Formula, Case, Theory, Remark, E_vac(with adsorbate) − E_vac(without adsorbate) [eV]
clean amorphous Al2O3, "intact adsorbed CO, surface coverage 0.90 nm⁻²", r2SCAN on r2SCAN+rVV10 geometries, "one small patch, and a learned potential made the glass", -0.52
"hydroxylated m-HfO2(-111) with 2.3 terminal OH, 2.3 bridging OH and 2.3 H2O per nm²", "reacted HCl (split into Cl (on Hf) and H (on O)), surface coverage 0.76 nm⁻²", r2SCAN on r2SCAN+rVV10 geometries, other products may be lower, 0.10
fluorinated wurtzite ZnO(10-10) with 11.9 F per nm², "intact adsorbed MeOH, surface coverage 0.75 nm⁻²", r2SCAN on r2SCAN+rVV10 geometries, "the surface is metastable, as it has a lower form", -0.44
bare monoclinic-phase ZrO2 (-111) substrate, "intact adsorbed SiMe3(OMe), surface coverage 0.75 nm⁻²", r2SCAN on r2SCAN+rVV10 geometries, "at best metastable, as a reacted form is lower", -0.87
amorphous SiO2 with 4.1 F per nm², "intact adsorbed ZrCl4, coverage 0.69 per nm²", r2SCAN on r2SCAN+rVV10 geometries, "one small patch, and a learned potential made the glass; the surface is metastable, as it has a lower form", 0.08
"Si0.5Ge0.5(100), with OH on each dimer's Si and H on its Ge, on alternate sides of the row", "reacted Zr(NMe2)4 (turned into C8H25N4Zr (with H from the slab, on O)), coverage 0.82 per nm²", r2SCAN on r2SCAN+rVV10 geometries, one random arrangement of the alloy; other products may be lower, -0.47
β-Si3N4 (0001) surface holding 6.0 F atoms and 6.0 NH species per nm², "adsorbed atomic O, surface coverage 0.67 nm⁻²", r2SCAN on r2SCAN+rVV10 geometries, a bond of the surface opens, 0.11
Si(100)-(2×1) with the dangling bond of every dimer atom saturated by one Cl, "reacted AlHMe2 (split into CH4AlCl (with Cl from the slab, on Cl) and CH3 (on Si)), surface coverage 0.85 nm⁻²", r2SCAN on r2SCAN+rVV10 geometries, other products may be lower, 0.30
p(2×2) asymmetric-dimer reconstruction of clean Ge(100), "adsorbed product of the step Hf(NMe2)3* → Hf(NMe2)2* + NMe2* (earlier: Hf(NMe2)4 dissociates at its bond to NMe2), surface coverage 0.78 nm⁻²", r2SCAN on r2SCAN+rVV10 geometries, the product may have lower forms, -1.48
hydroxylated h-La2O3(0001) with 10.0 OH nm⁻², "adsorbed product of the step O-H* + ZrCl4 → O-ZrCl3* + HCl, surface coverage 0.83 nm⁻²", r2SCAN on r2SCAN+rVV10 geometries, "one of several forms of this termination; the surface is metastable, as it has a lower form; the product may have lower forms", 1.76
non-crystalline InGaZnO4 carrying 6.9 OH per nm² of surface, "adsorbed product of the step O-H* + O-Sn(NMe2)3* → (O)2Sn(NMe2)2* + HNMe2 (earlier: Sn(NMe2)4 binds at O-H and loses NMe2 as HNMe2), surface coverage 0.86 nm⁻²", r2SCAN on r2SCAN+rVV10 geometries, "one small patch, and a learned potential made the glass; the surface is metastable, as it has a lower form; the product may have lower forms", 0.28
pristine (101) facet of anatase TiO2, "intact adsorbed Cl2, surface coverage 0.86 nm⁻²", r2SCAN on r2SCAN+rVV10 geometries, -, -0.26